We ran phonons at Γ and the response to a field (r²SCAN) on trigonal AuYTe2 [#156] (temperature: 900, bands: hse06, carriers: holes, doping: 19) and found that its static permittivity entered in the AMSET transport calculation is 22.1 and its effective polar phonon energy is 19 meV. When hexagonal CdI [#194] (temperature: 600, bands: hse06, carriers: holes, doping: 19) is calculated with phonons at Γ and the response to a field (r²SCAN+rVV10), the static permittivity entered in the AMSET transport calculation is 8.2 and the effective polar phonon energy is 14 meV. When orthorhombic Sb2TeSe2 [#62] (temperature: 600, carriers: electrons, doping: 19) is calculated with phonons at Γ and the response to a field (r²SCAN+rVV10), the static permittivity entered in the AMSET transport calculation is 79.0 and the effective polar phonon energy is 16 meV. When orthorhombic Sn3NaP3 [#26] (temperature: 300, bands: hse06, carriers: holes, doping: 19) is calculated with phonons at Γ and the response to a field (r²SCAN), the static permittivity entered in the AMSET transport calculation is 12.4 and the effective polar phonon energy is 26 meV. When orthorhombic Cd2SbAs [#29] (temperature: 600, bands: hse06, carriers: holes, doping: 19) is calculated with phonons at Γ and the response to a field (r²SCAN+rVV10), the static permittivity entered in the AMSET transport calculation is 29.3 and the effective polar phonon energy is 11 meV. We ran phonons at Γ and the response to a field (r²SCAN) on tetragonal Bi8Sn2CuRh9Zr10 [#81] (temperature: 900, bands: hse06, carriers: electrons, doping: 19) and found that its static permittivity entered in the AMSET transport calculation is 24.8 and its effective polar phonon energy is 27 meV. We ran phonons at Γ and the response to a field (r²SCAN) on Ag2CdGeTe4 [Pc] and found that its static permittivity entered in the AMSET transport calculation is 12.5 and its effective polar phonon energy is 17 meV. We ran phonons at Γ and the response to a field (r²SCAN) on Ag2MgGeTe4 [I-4] and found that its static permittivity entered in the AMSET transport calculation is 11.8 and its effective polar phonon energy is 21 meV.